Ba4Ta2O9 (P63/m), Ti on Ta's site by r²SCAN with HSE06 band edges => no. of unpaired e⁻ (charge +1) 0.00, no. of unpaired e⁻ (charge 0) 1, no. of unpaired e⁻ (charge -1) 0.00
HgCd₃S₄ (P-43m), Li(Hg) by DD-RSH-CAM (remark: further charges may be stable) => transition level (+/-) above Ev 0.57 eV, transition level (+/-) below Ec 1.54 eV
Te2SO7 (Pmn21), Sb on Te's site, in the growth that favours it most by r²SCAN+rVV10 with HSE06 band edges => formation energy in the +1 charge state with the Fermi level at the valence band maximum -1.05 eV, formation energy in the -1 charge state with the Fermi level at the valence band maximum 2.44 eV
LaFe₂AsN (Cmcm), (1 1 2) surface plane, FeAs termination above Fe by r2SCAN => surface energy per unit area 0.95 J m-2
zincblende GeSi, Cd(Ge) by r²SCAN with HSE06 band edges => acceptor level (0/-) above Ev 0.37 eV, acceptor level (0/-) below Ec 0.73 eV, double acceptor level (-/2-) above Ev 0.85 eV, double acceptor level (-/2-) below Ec 0.25 eV
Sb₂(SO₄)₃ (P2₁/c), Co(Sb), 4e Wyckoff site, (x, y, z) = (0.35, 0.06, 0.78) by r²SCAN with HSE06 band edges (remark: further charges may be stable) => ZPL position for electron capture by a center of charge 0 4.18 eV, relaxation energy for electron capture in charge state 0 1.27 eV, photoluminescence peak energy for radiative recombination of a conduction-band electron with the defect in charge state 0 2.91 eV, luminescence band width at 300 K for capture of an electron by the defect with charge 0 0.81 eV
L10 MnPt, Se at infinite dilution by r2SCAN (remark: it replaces Pt) => solution energy E_sol at solute saturation 2.45 eV, solute-induced volume change 7.5 Å³ per solute atom
Mg₂CdSeS₂ (Cmc2₁), Ni(Mg) by r²SCAN+rVV10 with HSE06 band edges => donor level (+/0) above Ev 0.74 eV, donor level (+/0) below Ec 2.70 eV, acceptor level (0/-) above Ev 2.80 eV, acceptor level (0/-) below Ec 0.64 eV
DyPdZn (P-62m), (0001) surface plane, Pd₂Zn₃ termination above Dy₃Pd by r2SCAN => workfunction 4.06 eV
MgFe2O4 (Cmcm), (130) surface, ending in O over Mg by r²SCAN+U => O surface-atom displacement along the outward normal, referenced to the slab center 0.02 Å
α-quartz SiO₂, vacancy-assisted diffusion of substitutional N on O sites, -1 charge state by RPA+ on HSE06's orbitals (remark: At the highest saddle the closed shell isn't the lowest electronic state; this method missed its lab check) => migration energy barrier in the [0 0 1] direction 4.92 eV
Si, N(Si)-V(Si) associate by HSE06 => donor level (+/0) above Ev 0.19 eV, donor level (+/0) below Ec 0.95 eV, acceptor level (0/-) above Ev 0.79 eV, acceptor level (0/-) below Ec 0.36 eV
Bi2MgO4 (C2/m), F on O's site, site 4i at 0.38 0 0.55, in the growth that favours it most by r²SCAN with HSE06 band edges => formation energy in the +1 charge state with the Fermi level at the valence band maximum -1.83 eV, formation energy in the 0 charge state with the Fermi level at the valence band maximum 1.19 eV, formation energy in the -1 charge state with the Fermi level at the valence band maximum 4.29 eV
InAlSb₂ (I-42d), (1 0 1) surface plane, half a plane of Sb termination above In, from the bulk band edges by HSE06 => ionization potential 4.85 eV
ScMnAl (Imma) by r2SCAN => average volume per atom 17.6 Å³/atom
wurtzite MgTe (P63mc), O on Te's site by r²SCAN+rVV10 with HSE06 band edges => ZPL (h⁺ capture at q = -1) 2.99 eV, dFC (hole capture, initial charge state -1) 0.20 eV, average phonon energy ⟨ħω⟩ for hole trapping at a defect of charge -1 36 meV, lower bound on the HR factor for hole capture at charge -1 5.5, classical hole capture barrier (q = -1) 9.91 eV, peak photon energy emitted if hole capture by the -1 charge state is radiative 2.79 eV